We ran r2SCAN on H at the Al(111)/TiN(111) coincidence interface with Ti-terminated TiN (most stable interstitial site, one solute atom per 0.90 nm², matched at 13:12 surface cells, rotated by 16.1°, TiN strained by -1.7% and -1.7%) (remark: not checked against measurements; an idealized interface, with no sites tried inside the TiN) and found that its segregation energy from interstitial solution in bulk aluminum (negative when the solute is bound) is -0.73 eV.

When oxygen at the Σ5 (310)[001] symmetric tilt grain boundary in fcc aluminum (most stable interstitial site, one solute atom per 1.01 nm²) is calculated with r2SCAN (remark: this method missed its lab check), the segregation energy from interstitial solution in bulk aluminum (negative when the solute is bound) is -0.20 eV.